Calculated properties

| Formula | Case | Functional | Remark | Elastic constant C44 [GPa] | Elastic constant C55 [GPa] | Elastic constant C66 [GPa] |
|---|---|---|---|---|---|---|
| HfO2:(Y,P) in the polar Pca2₁ phase, on 3.12% and 3.12% of cation sites respectively | stress-free, one quasi-random Hf30YPO64 cell, single domain, axis 1 the long one and 3 along the polarization as counted from fluorite | DFT-PBEsol | not checked against measurements | 84 | 79 | 117 |
| polar orthorhombic (Pca21) Hf0.5Zr0.5O2 with Ho on 18.8% of the cation sites and compensating vacancies on 4.69% of the O sites | stress-free, one quasi-random Hf13Zr13Ho6O61 cell, single domain, axis 1 the long one and 3 along the polarization as counted from fluorite | r2SCAN+rVV10 | not checked against measurements; the polar phase is strongly distorted; a more distorted form of the stress-free polar phase is lower | 49 | 66 | 79 |
| polar orthorhombic (Pca21) Hf0.75Zr0.25O2 with Si on 6.25% of the cation sites | stress-free, one quasi-random Hf23Zr7Si2O64 cell, single domain, axis 1 the long one and 3 along the polarization as counted from fluorite | DFT-HSE06 | not checked against measurements | 86 | 18 | 94 |
| ZrO2 in the polar orthorhombic Pca2_1 structure with Se substituted on 3.12% of the anion sites | stress-free, Zr32O62Se2 cell, single domain, axis 1 the long one and 3 along the polarization as counted from fluorite | DFT-r2SCAN | not checked against measurements | 56 | 80 | 115 |
| Pca2₁ ZrO2:C (3.12% anion-site substitution, 3.12% of O sites vacant for charge compensation) | stress-free, Zr32C2O60 cell, single domain, axis 1 the long one and 3 along the polarization as counted from fluorite | DFT-PBEsol | not checked against measurements | 68 | 70 | 98 |
| polar orthorhombic (Pca21) ZrO2 with Sc on 12.5% of the cation sites and compensating vacancies on 3.12% of the O sites | (111) film at 0% biaxial strain, one quasi-random Zr28Sc4O62 cell, single domain, axis 1 the long one and 3 along the polarization as counted from fluorite | DFT-PBEsol | not checked against measurements | 58 | 54 | 79 |
| polar orthorhombic (Pca21) ZrO2 with Al on 3.12% of the cation sites and V on 3.12% of the cation sites | stress-free, one quasi-random Zr30AlVO64 cell, single domain, axis 1 the long one and 3 along the polarization as counted from fluorite | DFT (LDA) | not checked against measurements | 75 | 78 | 111 |
| polar orthorhombic (Pca21) Hf0.25Zr0.75O2 with Ti on 6.25% of the cation sites | stress-free, one quasi-random Zr23Hf7Ti2O64 cell, single domain, axis 1 the long one and 3 along the polarization as counted from fluorite | r2SCAN+rVV10 | not checked against measurements | 87 | 82 | 125 |